harmonic transition-state theory on r²SCAN+rVV10//rev-vdW-DF2 predicts that the reaction Ni(EtCp)2* → Ni(EtCp)* + (EtCp)* on Al-terminated Ni2Al3(10-11) (remark: the same calculation in rev-vdW-DF2 missed its lab check on barriers; may include the slab's own magnetism; DFT didn't follow the whole path; the saddle is mainly another motion than the bond's breaking) has a 200 °C forward rate constant, log10(k/s⁻¹) of 6.6, a 300 °C forward rate constant, log10(k/s⁻¹) of 7.8, a 400 °C forward rate constant, log10(k/s⁻¹) of 8.7, a log10 of the reverse rate constant in s⁻¹ at 300 °C, per site at unit coverages of -22.1 and a log10 of the reactive sticking coefficient at 300 °C of 0.0.